| Formula | Symmetry | Method | Reflectivity for light of wavelength 450 nm [%] | Reflectivity for light of wavelength 550 nm [%] | Reflectivity for light of wavelength 633 nm [%] | Reflectivity for light of wavelength 650 nm [%] |
|---|---|---|---|---|---|---|
| Mg4AgGa2 | Cmmm | r2SCAN | 71 | 73 | 68 | 68 |
| HfNi6Al | P4/mmm | r2SCAN | 57 | 63 | 67 | 66 |
| CaIr2Ga3 | Cmcm | r2SCAN | 40 | 52 | 58 | 59 |
| BaCuP | P63/mmc | r2SCAN | 38 | 40 | 40 | 40 |